DFT results

compound  theory  remark  thermochemical threshold energy at 0 K [eV]
gas-phase dissociative ionization e⁻ + GaMe(NH2)2 → Ga(NH2)2 + CH3⁺ + 2 e⁻  ωB97M-V//ωB97X-D3(BJ)  not checked against measurements  13.11